Computed values

## Sc2Mg3Ni2 (Cmmm, no. 65)
r2SCAN meta-GGA results
λ × mean-squared phonon energy from r2SCAN (SOC correction included, if any): 122 meV²
ω_log (r2SCAN, with any SOC correction): 16.0 meV
μ₀H_c(0 K): 0 mT

## Y5Hg4Tl (P4/mmm)
Eliashberg theory (on r2SCAN's linear response, with PBEsol's spin-orbit correction) results
λ × mean-squared phonon energy from r2SCAN (SOC correction included, if any): 50 meV²
ω_log (r2SCAN, with any SOC correction): 7.2 meV

## Y3Mg5 (Cmmm, no. 65)
r2SCAN meta-GGA results
λ × mean-squared phonon energy from r2SCAN (SOC correction included, if any): 88 meV²
ω_log (r2SCAN, with any SOC correction): 13.3 meV

## Ti3Rh2In3 (P-62m, no. 189)
r2SCAN meta-GGA results
λ × mean-squared phonon energy from r2SCAN (SOC correction included, if any): 115 meV²
Allen–Dynes logarithmic average frequency: 18.2 meV

## Hf4NbN4 (I4/m, no. 87)
Eliashberg theory (on r2SCAN's linear response, with PBEsol's spin-orbit correction) results
λ × mean-squared phonon energy from r2SCAN (SOC correction included, if any): 736 meV²
ω_log (r2SCAN, with any SOC correction): 25.7 meV

## Sc4GeS3 (I4/mmm, no. 139)
r2SCAN meta-GGA results
λ × mean-squared phonon energy from r2SCAN (SOC correction included, if any): 216 meV²
ω_log (r2SCAN, with any SOC correction): 23.2 meV

## BaAgGe (Imm2, no. 44)
r2SCAN meta-GGA results
λ × mean-squared phonon energy from r2SCAN (SOC correction included, if any): 28 meV²
Allen–Dynes logarithmic average frequency: 10.0 meV

## NiPdGe (P4/nmm)
r2SCAN meta-GGA results
λ × mean-squared phonon energy from r2SCAN (SOC correction included, if any): 35 meV²
ω_log (r2SCAN, with any SOC correction): 12.6 meV

## Rh2Cu (P-3m1)
r2SCAN meta-GGA results
λ × mean-squared phonon energy from r2SCAN (SOC correction included, if any): 126 meV²
ω_log (r2SCAN, with any SOC correction): 19.7 meV

## NiPtSi2 (P21/m, no. 11)
Eliashberg theory (on r2SCAN's linear response, with PBEsol's spin-orbit correction) results
λ × mean-squared phonon energy from r2SCAN (SOC correction included, if any): 273 meV²
Allen–Dynes logarithmic average frequency: 19.1 meV

## PtRhTe3 (R-3m, no. 166)
Eliashberg theory (on r2SCAN's linear response, with PBEsol's spin-orbit correction) results
λ × mean-squared phonon energy from r2SCAN (SOC correction included, if any): 109 meV²
ω_log (r2SCAN, with any SOC correction): 8.6 meV

## Pd2CuBe (P4/mmm, no. 123)
r2SCAN meta-GGA results
λ × mean-squared phonon energy from r2SCAN (SOC correction included, if any): 116 meV²
Allen–Dynes logarithmic average frequency: 17.8 meV

## YHg3 (P63/mmc, no. 194)
Eliashberg theory (on r2SCAN's linear response, with PBEsol's spin-orbit correction) results
λ × mean-squared phonon energy from r2SCAN (SOC correction included, if any): 50 meV²
Allen–Dynes logarithmic average frequency: 6.15 meV

## Tm4BS3 (Cmmm, no. 65)
r2SCAN meta-GGA results
λ × mean-squared phonon energy from r2SCAN (SOC correction included, if any): 230 meV²
Allen–Dynes logarithmic average frequency: 20.2 meV

## Sc4ZnAl3 (R-3m, no. 166)
r2SCAN meta-GGA results
λ × mean-squared phonon energy from r2SCAN (SOC correction included, if any): 101 meV²
ω_log (r2SCAN, with any SOC correction): 19.3 meV

## YZrB4 (P6/mmm, no. 191)
r2SCAN meta-GGA results
λ × mean-squared phonon energy from r2SCAN (SOC correction included, if any): 805 meV²
ω_log (r2SCAN, with any SOC correction): 43.2 meV

## Ti4GaAl5 (P4/m)
r2SCAN meta-GGA results
λ × mean-squared phonon energy from r2SCAN (SOC correction included, if any): 232 meV²
ω_log (r2SCAN, with any SOC correction): 26.0 meV

## HfMoN (P4/nmm, no. 129)
Eliashberg theory (on r2SCAN's linear response, with PBEsol's spin-orbit correction) results
λ × mean-squared phonon energy from r2SCAN (SOC correction included, if any): 459 meV²
Allen–Dynes logarithmic average frequency: 26.0 meV

## KRhAs (P4/nmm, no. 129)
r2SCAN meta-GGA results
λ × mean-squared phonon energy from r2SCAN (SOC correction included, if any): 98 meV²
ω_log (r2SCAN, with any SOC correction): 13.9 meV

## Sc4As3S (Cmmm)
r2SCAN meta-GGA results
λ × mean-squared phonon energy from r2SCAN (SOC correction included, if any): 134 meV²
Allen–Dynes logarithmic average frequency: 25.0 meV

## Sc3Be2Si4 (C2/m, no. 12)
r2SCAN meta-GGA results
λ × mean-squared phonon energy from r2SCAN (SOC correction included, if any): 316 meV²
ω_log (r2SCAN, with any SOC correction): 30.6 meV

## Cu3SeBr2 (Imm2, no. 44)
r2SCAN meta-GGA results
λ × mean-squared phonon energy from r2SCAN (SOC correction included, if any): 38 meV²
Allen–Dynes logarithmic average frequency: 8.1 meV

## moncheite (PtTe2)
Eliashberg theory (on r2SCAN's linear response, with PBEsol's spin-orbit correction) results
λ × mean-squared phonon energy from r2SCAN (SOC correction included, if any): 67 meV²
ω_log (r2SCAN, with any SOC correction): 11.1 meV

## Ra3SbO (Pm-3m, no. 221)
Eliashberg theory (on r2SCAN's linear response, with PBEsol's spin-orbit correction) results
λ × mean-squared phonon energy from r2SCAN (SOC correction included, if any): 59 meV²
ω_log (r2SCAN, with any SOC correction): 6.8 meV

## Ti3InO (Cmcm, no. 63)
r2SCAN meta-GGA results
λ × mean-squared phonon energy from r2SCAN (SOC correction included, if any): 270 meV²
Allen–Dynes logarithmic average frequency: 22.1 meV

## Rh2Zn3 (P4/m)
r2SCAN meta-GGA results
λ × mean-squared phonon energy from r2SCAN (SOC correction included, if any): 36 meV²
Allen–Dynes logarithmic average frequency: 14.5 meV

## Sc2GaSn3 (I41/amd, no. 141)
Eliashberg theory (on r2SCAN's linear response, with PBEsol's spin-orbit correction) results
λ × mean-squared phonon energy from r2SCAN (SOC correction included, if any): 110 meV²
ω_log (r2SCAN, with any SOC correction): 12.4 meV

## FeB-type ZrGe
r2SCAN meta-GGA results
λ × mean-squared phonon energy from r2SCAN (SOC correction included, if any): 60 meV²
Allen–Dynes logarithmic average frequency: 18.8 meV

## Sc5Ge3 (P63/mcm, no. 193)
r2SCAN meta-GGA results
λ × mean-squared phonon energy from r2SCAN (SOC correction included, if any): 122 meV²
ω_log (r2SCAN, with any SOC correction): 20.1 meV

## Sc4CS2 (Cmmm, no. 65)
r2SCAN meta-GGA results
λ × mean-squared phonon energy from r2SCAN (SOC correction included, if any): 306 meV²
ω_log (r2SCAN, with any SOC correction): 28.3 meV

## ZrTaOs (Imma, no. 74)
Eliashberg theory (on r2SCAN's linear response, with PBEsol's spin-orbit correction) results
λ × mean-squared phonon energy from r2SCAN (SOC correction included, if any): 132 meV²
ω_log (r2SCAN, with any SOC correction): 15.8 meV

## CaF2-type NiSi2
r2SCAN meta-GGA results
λ × mean-squared phonon energy from r2SCAN (SOC correction included, if any): 209 meV²
ω_log (r2SCAN, with any SOC correction): 20.2 meV
pair-breaking current density in the absence of defects: 0.00 MA/cm²